hybrid DFT (HSE06) run on ordered Mg0.5Cd0.25Zn0.25S (R3m) (remark: without LO-TO splitting) finished: highest zone-center phonon frequency = 403 cm-1
DFT (LDA) run on ordered CdS0.25Se0.5Te0.25 (P-4m2) (remark: without LO-TO splitting) finished: highest zone-center phonon frequency = 258 cm-1